First-principles data

LiNiVF7 in C2, #5 by r2SCAN+U => formation energy per atom -2.84 eV/atom
Ca7Si2Sb2 in R-3m by HSE06 hybrid DFT => theoretical band-gap energy 1.23 eV
K2FeSiO4 in I-4, #82 by r2SCAN+U (remark: the magnetic order is undecided) => magnetization M 0.00 Bohr magnetons per atom
Ti6ZnGa in Fm-3m, #225 by a learned potential, which relaxed it where DFT didn't => MLFF-relaxed volume 16.26 Å³ per atom, MLIP formation energy of the MLIP-relaxed structure -0.198 eV/atom, ΔE_hull from MLFF-only structural relaxation 25 meV/atom
TiRuSi in P-62m, #189 by r2SCAN meta-GGA => mass density 6.91 g cm⁻³, decomposition energy ΔEd (compound minus competing phases) 37 meV/atom, cohesive energy per atom 6.10 eV/atom, Fermi-level density of states 0.57 per eV per atom
Li2GeSe2S in Cmc21 by r2SCAN+rVV10 => magnetization M 0.00 Bohr magnetons per atom
CsAuF2 in I4/mcm, #140 by HSE06 hybrid DFT => theoretical band-gap energy 4.01 eV
Ag2PtI6 in P-31m, #162 by r2SCAN+D4 => mass density 6.14 g cm⁻³, decomposition energy ΔEd (compound minus competing phases) 6 meV/atom
Ni7O8 in Fm-3m, #225 by r2SCAN meta-GGA => theoretical band-gap energy 0.98 eV
BaNb2O6 in Pbam by HSE06 hybrid DFT => formation energy per atom -2.96 eV/atom
NiRhVO5 in C2/c, #15 by r2SCAN+U => formation energy per atom -1.64 eV/atom
perovskite CeScO3 by DFT (PBE) => magnetization M 0.00 Bohr magnetons per atom